Calculated properties

Hf6Cu8Be15 in Fm-3m / DFT-r2SCAN / color coordinate difference a* − b* -5
Chevrel-phase BaMo6S8, wavelength: 633, thickness: 10 / DFT-PBEsol / color coordinate difference a* − b* 7
hexagonal SrIrB in P-6m2 / DFT-r2SCAN / color coordinate difference a* − b* 0.00
Na2Au2Sn in R-3m, wavelength: 633, thickness: 10 / DFT-PBEsol / color coordinate difference a* − b* -14
monoclinic Ti2Mo3S10 in Cm, wavelength: 633, thickness: 10 / DFT-r2SCAN / color coordinate difference a* − b* -2